Simulation summary

Formula & Space group & Method & Remark & Harmonic average of the effective mass of holes over crystal directions [m_0] \\
\hline
LaFI2 & P63/mmc & TASK & doubtful: the run may have ended in a false, metastable or unconverged electronic or spin state & 0.874 \\